Task: estimate the PBE0-D3(BJ) on r2SCAN+rVV10 geometries result for one H2O molecule in amorphous TiO2 (at one cell's bottleneck, centred 1.59 Å from the nearest atom of the undisturbed glass, closest contact H to O 1.38 Å) (remark: not checked against measurements; a learned potential made the glass; bonds of the glass change; for the intact gas, which may also react with the glass; the gas reacts beyond the saddle; a lower path may be missing).
Answer: permeation activation energy E_P (maximum along the most favorable pathway through the glass, measured from the free gas) 2.12 eV and diffusion energy barrier ΔE_diff (top of the easiest pathway through the glass, with the lowest-energy site as zero) 3.01 eV